DFT results

| Compound | System | Theory | Remark | Result |
|---|---|---|---|---|
| short-circuited Ru(0001)/Pca2_1-Hf0.5Zr0.5O2(111)/Ru(0001) heterostructure | 6 cation planes thick, ordered alloy, hcp Ru strained to fit the film, abrupt single-domain model, polarization counted from cubic fluorite, with Zr in place of all the outermost cations at its top interface, polarized away from the top interface | r2SCAN+rVV10 | not checked against measurements | out-of-plane zero-field polarization of the structure in the film's middle (counted from cubic fluorite) 34.8 μC/cm²; electric displacement field in the film's middle 35.5 μC/cm²; out-of-plane strain in the film's middle (relative to the bulk at the same in-plane lattice) 0.0 %; mean out-of-plane polar cation-anion offset in the bulk 0.17 Å |
| β-ZrF4(100) plus one ZrF4 formula unit | reaction Zr* + 4 F* + PEt3(g) → ZrF4(PEt3)(g) at the added Zr atom (originally bonded to 6 F), in-plane supercell area: 1.54 nm2 | ωB97M-V//r2SCAN+rVV10 | not checked against measurements | overall reaction energy per atom removed 1.11 eV |